First-principles data

Formula; Space group; System; Functional; Remark; Electron affinity [eV]; measured
N2SiZn; R3m, #160; (11-20) slab, 9.2 Å thick film; HSE06@PBE; -; 3.9; -
GaSSeTl; P3m1, #156; sheet, layer number N = 1; PBEsol+D3; doubtful; 4.7; -
AsGa; -; (110) slab, 14.1 Å thick film; PW91; -; 4.0; electron affinity 4.07 eV (single crystal, (110) face, photoelectric threshold minus gap)
Al2CS; R3m, #160; (11-20) slab, 8.6 Å thick film; DFT (PBE); -; 4.0; -
MoS3Te3W2; -; sheet; HSE06@PBE; doubtful; 4.3; -
SnGeSi; C2/m; (100) surface, 18.7 Å film, hydrogen-capped; DFT (PBE); -; 4.0; -
ordered ZnSe0.5Te0.5; P3m1, #156; (11-20) slab, 6.2 Å thick film; HSE06@PBE; -; 3.2; -
1T-HfSe2; -; sheet, N = 3 layers; rVV10; -; 5.1; -
Pt3SSe5; Cm, #8; sheet, layer number N = 1; r2SCAN+rVV10; doubtful; 4.4; -
MoSeTe; P63mc, #186; sheet, N = 2 layers; rev-vdW-DF2; doubtful; 5.0; -
ordered AlTe0.5Se0.5; R3m, #160; sheet, N = 4 layers; PBE+D3(BJ); doubtful; 3.7; -
Ca2O4Sn; Pbam, #55; (010) slab, 4.8 Å thick film; DFT (PBEsol); -; 2.3; -